Simulation summary

Within optB88-vdW, the (110) face of ordered Cd0.5Hg0.5S in I-42d (4.1 Å film) (remark: doubtful: it includes the strain energy of another functional's geometry) is found to have a surface energy of 0.40 J/m².